With RPBE on r2SCAN geometries, we obtain for Cu migration by the vacancy mechanism in W (Pm-3n) (on W's site, paired with a vacancy of W) (remark: the same calculation in r2SCAN missed its lab check on differences between solutes) a Q with thermal equilibrium vacancies of 6.17 eV and an activation energy of diffusion at a fixed vacancy concentration of 2.70 eV. Calculations on MoO2I(a) → MoOI(a) + O(a) on the Si-terminated (112) face of the tetragonal polymorph of MoSi2 with optB88-vdW//rev-vdW-DF2 (remark: the same calculation in rev-vdW-DF2 missed its lab check; the surface itself rearranges; only an estimate, as no saddle converged) yield an Ea from the adsorbed reactant of 0.63 eV. With harmonic transition-state theory on RPBE//rev-vdW-DF2, we obtain for the reaction Ni(CH2CHCH2)(Cp)* + H* → Ni(Cp)* + CH3CHCH2* on Ni/Si-terminated NiSi(111) (remark: the barrier may be far too high, as the path may not begin at the reactant's lowest pose; only an estimate, as no saddle converged) a log10 of the forward rate constant in s⁻¹ at 200 °C, per site at unit coverages of -1.2, a log10 of the forward rate constant in s⁻¹ at 300 °C, per site at unit coverages of 1.4, a log10 of the forward rate constant in s⁻¹ at 400 °C, per site at unit coverages of 3.1 and a log10 of the reverse rate coefficient in s⁻¹ per surface site at 300 °C, for unit coverages of the reacting species of -15.6. Calculations on the etch step (*O)3SiF + CF3(g) → (*O)2SiF• + *OCF3 (CF3• breaking the Si-O back bond, from the O side) on low-cristobalite SiO2(101) with 4.9 F per nm² (lateral cell area of 1.63 nm²) with rev-vdW-DF2//r2SCAN+rVV10 (remark: not checked against measurements; other bonds change too) yield an energy of the product relative to the separated reactants of 0.74 eV. Calculations on Ti2SnC MAX phase (Fuchs–Sondheimer p = 0, no grain-boundary scattering, averaged over orientations) with r2SCAN + a Boltzmann size-effect model (remark: not checked against measurements; its bulk resistivity comes from a calculation that missed its lab check) yield a resistivity of a 5 nm wide square wire at 295 K of 50.0 micro-ohm cm, a resistivity of a 10 nm wide square wire at 295 K of 32.8 micro-ohm cm, a resistivity of a 20 nm wide square wire at 295 K of 24.2 micro-ohm cm and a resistivity of a 50 nm wide square wire at 295 K of 19.3 micro-ohm cm. With optB88-vdW//r2SCAN+rVV10, we obtain for the reaction O-[C5H15N2Si]* + MoO2Cl2 → O-MoO2Cl* + [C5H15N2Si]Cl at a full inhibitor layer of tris(dimethylamino)(methyl)silane (bound by SiMe(NMe2)3 + H* → SiC5H15N2* + C2H7N; 1.8 per nm²), less one molecule per cell, on amorphous Al2O3 with 7.2×10¹⁴ OH/cm² (lateral cell area: 1.11 nm²) (remark: not checked against measurements; one patch of a glass that a learned potential made; the slab has a lower form) an energy of the adsorbed products relative to the separated reactants of -0.58 eV and a net reaction energy with reactants and products at infinite separation of 0.43 eV. With rev-vdW-DF2 on r2SCAN+rVV10 geometries, we obtain for amorphous HfO2 (over 5 cells of 108 atoms) (remark: a learned potential made the glass) a calculated median electronic gap at k = 0 including band tails of 3.94 eV. With r2SCAN+rVV10, we obtain for Ge-doped polar orthorhombic Hf0.5Zr0.5O2 (Pca2₁) with Ge on 6.25% of cation sites ((001)-oriented film at +1% epitaxial strain, biaxial, one Hf15Zr15Ge2O64 special quasirandom structure, uniform switching in which polar layers become spacers and vice versa) a volume per cation at the transition state of 34.19 Å³ and a calculated band gap Eg (at the transition state) of 4.50 eV. Calculations on the reaction Si-C + H2O → Si-OH + H-C of one molecule with one Si-C bond in hydrogenated amorphous SiC with 42 atomic percent hydrogen (simulated as Si40C44H60) (at the bond with the lowest TS energy found) with rev-vdW-DF2 on r2SCAN+rVV10 geometries (remark: barely checked against measurements; the glass is a bond-switching model; probably about 0.2 eV too low, to judge by coupled cluster on molecules) yield an activation energy Ea from the lowest-energy pre-reaction state at the bond of 0.97 eV. With ωB97M-V//ωB97X-D3(BJ), we obtain for gaseous RuCl3(OH) (name: trichloro(hydroxo)ruthenium) an E(triplet) − E(singlet) of 0.36 eV and a ΔEel (quintet − singlet) of 0.44 eV. Calculations on P at the O position in MgO (minimum-energy configuration at every charge state) with DD-r2SCAN (remark: the supercell may bias an open shell's anisotropy; not checked against measurements) yield a slope of the defect formation energy versus biaxial strain in the (001) plane (tensile positive) for charge state 0 of -324 meV/%, a rate of change of the formation energy with uniaxial-stress tensile strain along [110], q = 0, lowest value over orientations of -182 meV/% and a rate of change of the formation energy with uniaxial-stress tensile strain along [110], q = 0, highest value over orientations of -122 meV/%. Calculations on the sublimation Al2(NHtBu)2Cl4(s) → Al2(NHtBu)2Cl4(g) (hypothetical molecular crystal, P21/c, primitive cell containing 2 f.u., structure prototype: the Ga analog) with rev-vdW-DF2 (remark: this method missed its lab check on differences between like compounds) yield a zero-point energy contribution to the sublimation enthalpy of -1.8 kJ/mol.